orthorhombic MgZn2O3(010) surface (Imm2); r²SCAN; ionization potential 6.27 eV
orthorhombic SbOCl2(010) surface (Fddd); r2SCAN+rVV10; ionization potential 6.80 eV
AgCu2AlGeS5 (Cc), (010) surface; r²SCAN; ionization potential 5.40 eV
tetragonal TlYTe4(110) surface (P4/mcc); r2SCAN+rVV10; ionization potential 4.96 eV
BiFeO3 (Cc), (010) surface; r2SCAN+U; ionization potential 5.54 eV
tetragonal ZnAl2GeN4(102) surface (I-42m); r²SCAN; ionization potential 5.34 eV
NaPb2LaSnSe5 (Cm), (010) surface; r²SCAN; ionization potential 4.57 eV
orthorhombic MoTeSe(001) surface (Pbca); r²SCAN; ionization potential 5.18 eV
tetragonal beryllium silicon nitride(112) surface (P-4m2); r2SCAN+rVV10; ionization potential 6.41 eV
AgGaSi2P4 (Pc), (010) surface; r2SCAN+rVV10; ionization potential 5.51 eV
Bi2Si2O7 (P21/c), (10-2) surface; r²SCAN; ionization potential 5.77 eV
TiOBr2 (Imm2), (010) surface; r2SCAN+rVV10; ionization potential 7.08 eV
cubic SrLaAsS(100) surface (F-43m); r²SCAN; ionization potential 3.91 eV
hexagonal CuRhO2(10-10) surface (P63/mmc); r2SCAN+U; ionization potential 5.19 eV
monoclinic thionyl fluoride(010) surface (Cm); r2SCAN+rVV10; ionization potential 8.18 eV
Ba2AgF8 (Immm), (112) surface; r²SCAN; ionization potential 7.60 eV